crystal & space group & method & remark & E$_{form}$ [eV atom⁻¹] & experiment \\
\hline
ScNiAs & F-43m & LDA & - & -1.08 & - \\
AgCoRhNb & Pmmm & GGA-PBEsol & - & -0.05 & - \\
bismuth antimonide (BiSb) & F$\bar{4}$3m & PBE+D3 & - & 0.30 & - \\
ordered Sn$_{0.1}$Ge$_{0.9}$ & Imm2 & MS2 & doubtful: it includes the strain energy of another functional's geometry & 0.02 & - \\
trigonal GST-147 & - & LDA & doubtful: it includes the strain energy of another functional's geometry & -0.10 & formation enthalpy -135.32 kJ/mol, or -0.11687 eV/atom (layered tetradymite-like, 298 K, silver-saturated, extrapolated from 455-505 K, EMF of galvanic cells) \\
InB$_{3}$N$_{4}$ & P$\bar{4}$3m & GGA-PBEsol & - & -0.35 & - \\
Pb6CdSe7 & R-3m & GGA-PBE & doubtful: it includes the strain energy of another functional's geometry & -0.55 & - \\
HgPbSeTe & P3m1 & WC & doubtful: it includes the strain energy of another functional's geometry & -0.14 & - \\